Simulation summary

VTe2, nanosheet by DFT-PBE -> net magnetic moment 0.3 μB per atom
hedenbergite (CaFeSi2O6), -1.5% uniaxial strain along [001] by DFT-r2SCAN -> longest distance from Si to its first shell of neighbours 1.681 Å, mean transverse strain 0.493 %